Calculated properties

formula  symmetry  system  method  remark  result
YNbSi(100)  P4/nmm, #129  film thickness 9.9 Å  r²SCAN+D3(BJ)  -  surface energy 2.16 J/m2
Ba2YMoO6(110)  Fm-3m, #225  film thickness 5.9 Å  r2SCAN  -  density of states within about 0.2 eV of the Fermi level 0.603 states/eV per atom
SrCuIn3  I4mm, #107  lanthanum substituting for strontium (LaSr), on 1 of 5 sublattice sites  r2SCAN  doubtful: the k-mesh, or the interpolation on it, may be too coarse  lattice constant a 4.549 Å; lattice constant c 11.90 Å
Hf5Ga(010)  Cmmm, #65  film thickness 19.6 Å  SCAN+rVV10  -  work function 4.26 eV
Pd3Tl2SeS  R3m, #160  -  PET-OMAD-S (machine-learned potential)  -  transverse speed of sound in a polycrystal 1.440 km/s; elastic Debye temperature 178.3 K
Sc2InN3(001)  Cmcm, #63  film thickness 6.8 Å  HSE06  -  theoretical smallest direct gap 2.541 eV
NiCo3Al2  P4/mmm, #123  -  HSE12s  doubtful: the cell isn't fully relaxed  volume 13.2 Å³/atom
Ca3In4Ge2  P31m, #157  neutral native germanium interstitial (Ge(i)), 27-atom host supercell  r2SCAN  -  density of states within about 0.4 eV of the Fermi level 0.337 states/eV per atom